First-principles data

Task: estimate the rev-vdW-DF2 result for substitutional Sc at the Mo site 1.1 Å below the Si-terminated (112) surface of tetragonal MoSi2 (remark: this method missed its lab check on pure metals).
Answer: substitution energy (Sc taken from solid Sc, Mo returned to solid Mo) 0.39 eV and segregation energy (from the like site 5.0 Å deep, negative if this site is favored) -0.88 eV

Q: What does rev-vdW-DF2 give for C_Ti in TiSi2(131) (C54 phase, Si/Ti termination, site depth 0.6 Å) (carbon atom shifts off its nominal site on relaxing, crystal axes a < b < c) (remark: this method missed its lab check on pure metals; metastable, as a structure with a displaced host atom lies lower)?
A: The substitution energy (C taken from gaseous CH4 minus 2 H2, Ti returned to solid Ti) is 4.68 eV and the segregation energy (from the like site 4.6 Å deep, negative if this site is favored) is -1.50 eV.

Q: What does RPBE on rescaled rev-vdW-DF2 geometries give for W in place of one Si atom 4.9 Å below the Ni/Si-terminated NiSi(111) surface (axes b < a < c) (remark: the same calculation in rev-vdW-DF2 missed its lab check on pure metals)?
A: The substitution energy (W taken from solid W, Si returned to solid Si) is 2.86 eV.